{"compound": "rock-salt MgSe", "system": "uniaxially strained by -0.75% along [111]", "method": "PBEsol+D3", "total energy per atom referenced to zero strain [meV atom⁻¹]": 0.430, "uniaxial stress (+ tensile, − compressive) [GPa]": -0.880}
{"compound": "SrBiBS4", "space_group": "C2/m", "system": "+2.4% biaxial strain in the (100) plane, other dimensions held", "method": "MACE-MPA-0 (machine-learned potential)", "total energy per atom referenced to zero strain [meV atom⁻¹]": 5.612, "mean in-plane stress (negative in compression) [GPa]": 1.451}
{"compound": "monoclinic CsC2O2", "space_group": "C2/m", "system": "uniaxially strained by +1.2% along [010]", "method": "r2SCAN", "total energy per atom referenced to zero strain [meV atom⁻¹]": 0.225, "uniaxial stress (+ tensile, − compressive) [GPa]": 0.322}
{"compound": "Cs2SnHgBr6", "space_group": "R-3", "system": "+1.2% biaxial strain in the (0001) plane", "method": "r2SCAN", "total energy per atom referenced to zero strain [meV atom⁻¹]": 1.088, "mean in-plane stress (negative in compression) [GPa]": 0.383}